Crystal; Symmetry; Case; Functional; Remark; Result
β-ZrF₄ (100) surface; -; reaction Zr* + F* + Htfac(g) → Zr(tfac)* + HF(g) (tfac = trifluoroacetylacetonate) at a top Zr atom (originally bonded to 6 F), cell area 1.54 nm²; r2SCAN+rVV10; not checked against measurements; reaction energy of the ligand uptake step -0.85 eV
O vacancy in the vicinity of the a-InGaZnO₄/a-HfO₂ interface; -; 0.1 Å into the amorphous InGaZnO4 from interface 2, total charge 0, reaction: the O vacancy + H2 → 2 H on its cations; r2SCAN+rVV10; "one path at one site in one model; not checked against measurements"; activation energy for the reverse reaction, E_a,r 0.39 eV
gas-phase reaction HN(CH3)2 + Si(NH2)4 → NH3 + Si(NH2)3(N(CH3)2); -; "second reactant: a molecular model of an amino group; surface modeled: silicon nitride"; PW6B95-D3(BJ)//ωB97X-D3(BJ); not checked against measurements; H(products) − H(reactants) at 298 K 2.0 kJ mol⁻¹
gas-phase reaction SiMe3(OMe) → SiHMe3 + HCHO; -; -; ωB97M(2)//PBE0-D3(BJ); not checked against measurements; molar enthalpy of reaction, Δ_rH_m, at 298 K 188.4 kJ mol⁻¹
amorphous In-Ga-Zn oxide (In:Ga:Zn = 5:1:3); -; O atom (neighbours Ga at 1.84 Å (which has 5 O), In at 2.10 Å (5 O), In at 2.11 Å (5 O)), defect-free, quenched sample 4, 1 eV broadening, energy scale calibrated to ZnO's measured peak; LAK with a full core hole on r2SCAN geometries; "not checked against measurements; a learned potential made the glass"; "oxygen K-edge photoabsorption cross section at peak 1 of 3 0.98 Mb; O K-edge XAS intensity at the top of peak 2 of 3 (as a cross section) 0.87 Mb; O K-edge XANES peak cross-section (peak 3 of 3) 0.79 Mb"
amorphous Al₂O₃ with 7.2 OH/nm²; -; "reaction O-H* + MoCl5 → O-MoCl4* + HCl at a full inhibitor layer of ethanethiol (bound by EtSH + OH* → C2H5S* + H2O; 4.5 per nm²), less one molecule per cell,, supercell area 1.11 nm², p_gas = 10 Pa"; transition-state theory on r2SCAN+rVV10; "not checked against measurements; one patch of a glass that a learned potential made; the slab has a lower form; with estimated vibrations"; "Arrhenius activation energy of the reaction from the adsorbed state at 400 °C 0.82 eV; log₁₀ of the Arrhenius prefactor for the surface reaction starting from the adsorbed state, in s⁻¹, at 400 °C 13.2; log10 of the surface reaction rate constant relative to the adsorbed state, k in s⁻¹, T = 400 °C 7.1; lg(k_rev/s⁻¹), T = 400 °C 8.7; log10 of the reactive sticking probability at 400 °C -0.6"
β-Si₃N₄(0001) with 6.0 NH₂/nm² and 6.0 NH/nm²; -; band of the symmetric N-H stretch of weakly hydrogen-bonded NH2 bonded to Si (3 modes per cell) at the reacting site after the step N-H* + SiMe3(NMe2) → N-SiMe2(NMe2)* + CH4, simulation cell of 1.5 nm²; PBEsol; "such values missed their lab check in r2SCAN+rVV10; the product may have lower forms"; intensity-weighted mean harmonic frequency 3363 1/cm
OH-terminated α-cristobalite SiO₂(101) bearing 4.9 single Si–OH groups per square nanometer; -; "Al atom (in AlCl; bonded to Cl, and to 2 O and Si of the surface) of reacted AlCl (turned into AlClHO (with OH from the slab, on O and Si)), coverage 0.61 × 10¹⁴ cm⁻²"; PBEsol ΔSCF on r2SCAN+rVV10 geometries; "not checked against measurements; other products may be lower"; core-level Al 2p3/2 binding-energy shift (relative to Al bonded to Cl in gaseous aluminium monochloride) -1.97 eV
hexagonal gallium(III) nitride; -; silicon dopant on a gallium site (SiGa), net charge +1 e; HSE06; -; "minimum principal value of the onsite force-constant tensor Φ_ii of the silicon atom 29.3 eV/Å²; on-site force constant of Si along the intermediate principal axis 30.5 eV/Å²; on-site force constant of Si along the stiffest direction 30.5 eV/Å²"
reaction SiF₄(g) + e⁻ → SiF₃⁺(g) + F⁻(g) + e⁻; -; -; r2SCAN-D4//ωB97X-D3(BJ); not checked against measurements; thermochemical threshold at 0 K 12.80 eV
the gas-phase dissociative electron attachment e⁻ + AlMe(CF3) → AlMe + CF3⁻; -; -; PBE0-D3(BJ)//ωB97X-D3(BJ); not checked against measurements; thermochemical threshold at 0 K 0.37 eV
La3Os; Pnma; r2SCAN structure, axes c < a < b; PBEsol; -; v_F (Fermi-surface average) 1.95 ×10⁵ m/s